Task: estimate the r²SCAN with HSE06 band edges result for a V_Li center in alpha-lithium aluminum hexafluoride (Wyckoff position 4a (0.13, 0.65, 0.49)) (remark: further charges may be stable).
Answer: unpaired electrons (charge 0) 1 and unpaired electrons (charge -1) 0.00

Q: What does r²SCAN with HSE06 band edges give for Cl on O's site in H-LaBO3 (space group P21/m) (site 2e at 0.83 0.25 0.88)?
A: The unpaired electrons (charge +1) is 0.00, the unpaired electrons (charge 0) is 1 and the unpaired electrons (charge -1) is 0.00.

Q: What does r²SCAN+rVV10 with HSE06 band edges give for a Si_Al center in defect chalcopyrite CdAl2Te4 (space group I-4) (2b site (0, 0, 0.5))?
A: The unpaired electrons (charge +1) is 0.00, the unpaired electrons (charge 0) is 1 and the unpaired electrons (charge -1) is 0.00.

Q: What does r²SCAN+rVV10 with HSE06 band edges give for a Se_Si center in SnSiSe3 (space group P21/c) (remark: further charges may be stable)?
A: The unpaired electrons (charge +2) is 0.00, the unpaired electrons (charge 0) is 0.00, the unpaired electrons (charge -1) is 1, the unpaired electrons (charge -2) is 0.00, the unpaired electrons (charge -3) is 1 and the unpaired electrons (charge -4) is 0.00.

Q: What does r²SCAN+rVV10 with HSE06 band edges give for a Fe_Mg center in CaMg2Bi2 (space group P-3m1)?
A: The unpaired electrons (charge +1) is 5, the unpaired electrons (charge 0) is 4 and the unpaired electrons (charge -1) is 3.

Q: What does r²SCAN with HSE06 band edges give for a Ni_Sr center in BaSr2O3 (space group P-3m1)?
A: The unpaired electrons (charge +1) is 3, the unpaired electrons (charge 0) is 2, the unpaired electrons (charge -1) is 1 and the unpaired electrons (charge -2) is 0.00.

Task: estimate the r²SCAN with HSE06 band edges result for O vacancy in Sr6Y2Al4O15 (space group C2) (site 4c at 0.07 0.61 0.69) (remark: further charges may be stable; From another starting structure this defect rearranged the whole cell, so a lower form exists, its energies are upper limits, and its levels may be wrong).
Answer: unpaired electrons (charge +2) 0.00, unpaired electrons (charge +1) 1 and unpaired electrons (charge 0) 0.00

Q: What does r²SCAN with HSE06 band edges give for a V_O center in cation-ordered rock salt trilithium niobate (Wyckoff position 24g (0.12, 0.12, 0.64)) (remark: further charges may be stable)?
A: The unpaired electrons (charge +2) is 0.00, the unpaired electrons (charge +1) is 1 and the unpaired electrons (charge 0) is 0.00.

Q: What does r²SCAN with HSE06 band edges give for Cr on Ga's site in Sr2GaGeN (space group P21/m)?
A: The unpaired electrons (charge 0) is 3.

Task: estimate the r²SCAN with HSE06 band edges result for a vanadium-for-scandium substitution in CuScS2 (space group P3m1).
Answer: unpaired electrons (charge 0) 2 and unpaired electrons (charge -1) 3

Task: estimate the r²SCAN with HSE06 band edges result for a V_Rh center in ZnRh2Se4 (space group Fd-3m).
Answer: unpaired electrons (charge -1) 0.00 and unpaired electrons (charge -2) 1

Task: estimate the r²SCAN+rVV10 with HSE06 band edges result for a Zr_Bi center in BiSnBS4 (space group P21).
Answer: unpaired electrons (charge +1) 0.00, unpaired electrons (charge 0) 1, unpaired electrons (charge -2) 1 and unpaired electrons (charge -3) 0.00

Task: estimate the r²SCAN with HSE06 band edges result for a V_Sn center in pyrochlore lutetium stannate.
Answer: unpaired electrons (charge -2) 0.00, unpaired electrons (charge -3) 1 and unpaired electrons (charge -4) 0.00

Q: What does r²SCAN with HSE06 band edges give for a Mg_Sc center in Sr3Sc2O6 (space group I4/mmm)?
A: The unpaired electrons (charge +1) is 0.00, the unpaired electrons (charge 0) is 1 and the unpaired electrons (charge -1) is 0.00.

Q: What does r²SCAN+rVV10 with HSE06 band edges give for an In_Cd center in MgCd4Te5 (space group R3m) (Wyckoff position 3a (0, 0, 0.2)) (remark: further charges may be stable)?
A: The unpaired electrons (charge +1) is 0.00 and the unpaired electrons (charge 0) is 1.

Q: What does r²SCAN with HSE06 band edges give for a Mo_V center in Cu3VTe3S (space group R3m) (remark: further charges may be stable)?
A: The unpaired electrons (charge +1) is 0.00 and the unpaired electrons (charge 0) is 1.

Task: estimate the r²SCAN with HSE06 band edges result for an Al_Ge center in Ge2ON2 (space group Cmc21) (remark: further charges may be stable).
Answer: unpaired electrons (charge 0) 1 and unpaired electrons (charge -1) 0.00

Task: estimate the r²SCAN with HSE06 band edges result for N on O's site in Ruddlesden-Popper Ba2ZrO4 (space group I4/mmm) (site 4c at 0 0.5 0) (remark: further charges may be stable).
Answer: unpaired electrons (charge +3) 2, unpaired electrons (charge +2) 1, unpaired electrons (charge 0) 1 and unpaired electrons (charge -1) 0.00

Q: What does r²SCAN with HSE06 band edges give for a Mg_Ga center in BaGaF5 (space group P212121) (remark: further charges may be stable)?
A: The unpaired electrons (charge 0) is 1 and the unpaired electrons (charge -1) is 0.00.

Task: estimate the r²SCAN with HSE06 band edges result for a C_O center in Ba4Ti3O10 (space group Fmm2) (Wyckoff position 8d at (0.24, 0, 0.27)) (remark: further charges may be stable).
Answer: unpaired electrons (charge +4) 0.00, unpaired electrons (charge 0) 2, unpaired electrons (charge -1) 1 and unpaired electrons (charge -2) 0.00

Task: estimate the r²SCAN+rVV10 with HSE06 band edges result for Te vacancy in Sb2OTe2 (space group C2/m) (site 4i at 0.35 0 0.41) (remark: further charges may be stable).
Answer: unpaired electrons (charge +2) 0.00 and unpaired electrons (charge +1) 1

Q: What does r²SCAN with HSE06 band edges give for a V_Ge center in Ca4GeN4 (space group P21/c)?
A: The unpaired electrons (charge +4) is 0.00, the unpaired electrons (charge +3) is 1, the unpaired electrons (charge +2) is 0.00, the unpaired electrons (charge +1) is 1, the unpaired electrons (charge 0) is 0.00 and the unpaired electrons (charge -1) is 1.

Task: estimate the r²SCAN with HSE06 band edges result for a K_Ba center in barium tetrafluoroborate (Ba(BF4)2) (space group C2/m) (remark: further charges may be stable).
Answer: unpaired electrons (charge 0) 1 and unpaired electrons (charge -1) 0.00

Task: estimate the r²SCAN with HSE06 band edges result for a Be_B center in delta-BIBO (Wyckoff position 4a (0.0, 0.82, 0.08)) (remark: further charges may be stable).
Answer: unpaired electrons (charge 0) 1 and unpaired electrons (charge -1) 0.00